Simulation summary

compound, space group, functional, remark, Pugh's ductility index (B/G), longitudinal speed of sound [km/s], shear sound velocity [km/s], Debye sound velocity vD [km/s], Debye temperature θD [K], lower limit of lattice thermal conductivity [W/m-K]
AuRuZr2, P4/mmm, r2SCAN, "metallic, and in good metals electrons carry most of the heat", 3.84, 4.52, 1.99, 2.24, 252, 0.67